Simulation summary

HISS predicts that P on C's site next to Sc on Si's site in 4H-SiC in P63mc (on the quasi-cubic site of C and the quasi-cubic site of Si, net spin 1 μB at charge +1 and 0 μB at charge 0) (remark: such barriers missed their lab check, and real ones can be far lower) has a Marcus barrier for valence-band hole capture by the 0 charge state of 0.00 eV.

DD-r2SCAN gives V_Sr in tetragonal SrTiO3 (net spin 1 μB at charge -1 and 0 μB at charge -2) (remark: one charge is never the lowest (negative U); depends on the cell's size; may include a distortion of the host itself; from an extrapolated curve; such barriers missed their lab check, and real ones can be far lower) a nonradiative electron capture barrier in the Marcus approximation, charge state -1 before capture of 0.69 eV, a ΔE_b for hole capture, q = -2 (classical, from potential energy curves along the configuration coordinate) of 0.11 eV and a Marcus barrier for valence-band hole capture by the -2 charge state of 0.11 eV.

DD-r2SCAN predicts that Pt_Ti in rutile (TiO2) (net spin 2 μB at charge +2 and 1 μB at charge +1) (remark: the spin is unsure; depends on the cell's size; such barriers missed their lab check, and real ones can be far lower) has a nonradiative electron capture barrier in the Marcus approximation, charge state +2 before capture of 1.39 eV.

HISS predicts that C_O in hexagonal La2O3 in No. 164 (net spin 0 μB at charge +6 and 1 μB at charge +5, in a metastable form at charge +5) (remark: it has rearranged away from the named sites; one charge is never the lowest (negative U); an unsure charge correction; one vibration describes it poorly; such barriers missed their lab check, and real ones can be far lower) has a nonradiative electron capture barrier in the Marcus approximation, charge state +6 before capture of 0.23 eV.

HISS gives the F_O–In_Hf pair in monoclinic HfO2 (on the O site with 3 Hf neighbours at a mean 2.08 Å, net spin 1 μB at charge -1 and 0 μB at charge -2) (remark: one charge is never the lowest (negative U); it has rearranged away from the named sites; one vibration describes it poorly; the host also self-traps holes; from an extrapolated curve; such barriers missed their lab check, and real ones can be far lower) a Marcus barrier for valence-band hole capture by the -2 charge state of 1.19 eV.

hybrid DFT (HSE06) gives the Te_Si–O_i pair in c-Si (net spin 0 μB at charge +2 and 1 μB at charge +1) (remark: such barriers missed their lab check, and real ones can be far lower) a nonradiative electron capture barrier in the Marcus approximation, charge state +2 before capture of 0.84 eV.

DD-r2SCAN gives N on O's site in alpha-Al2O3 in R-3c (net spin 1 μB at charge +2 and 0 μB at charge +1) (remark: the spin is unsure; such barriers missed their lab check, and real ones can be far lower) a Marcus barrier for valence-band hole capture by the +1 charge state of 0.01 eV.

hybrid DFT (HSE06) gives Be_Ga in monoclinic Ga2O3 (on the Ga site with 4 O neighbours at a mean 1.84 Å, net spin 1 μB at charge 0 and 0 μB at charge -1) (remark: the carrier changes its orbital on the way; the host also self-traps holes; such barriers missed their lab check, and real ones can be far lower) a Marcus barrier for valence-band hole capture by the -1 charge state of 0.01 eV.

HISS predicts that Ge on Si's site next to a vacancy of O in α-quartz SiO2 in P3221 (net spin 0 μB at charge 0 and 1 μB at charge -1) (remark: the same atoms are lower as another defect; from an extrapolated curve; such barriers missed their lab check, and real ones can be far lower) has a nonradiative electron capture barrier in the Marcus approximation, charge state 0 before capture of 0.12 eV.

HISS gives N_O in bixbyite In2O3 (net spin 0 μB at charge +1 and 1 μB at charge 0) (remark: one charge is never the lowest (negative U); a lower electronic state was found; one vibration describes it poorly; from an extrapolated curve; such barriers missed their lab check, and real ones can be far lower) a nonradiative electron capture barrier in the Marcus approximation, charge state +1 before capture of 0.20 eV.

DD-r2SCAN gives Cd_Zr in monoclinic ZrO2 in No. 14 (net spin 0 μB at charge 0 and 1 μB at charge -1) (remark: a lower electronic state was found; one charge is never the lowest (negative U); one vibration describes it poorly; the host also self-traps holes; from an extrapolated curve; such barriers missed their lab check, and real ones can be far lower) a Marcus barrier for valence-band hole capture by the -1 charge state of 0.18 eV.